First-principles data

TlBaPSe4 (P21/m) by r2SCAN+rVV10 => energy above hull (E_hull) 9 meV per atom, atomisation energy per atom 3.67 eV/atom, volumetric mass density 5.52 g cm⁻³, E_form (SOC) -0.942 eV/atom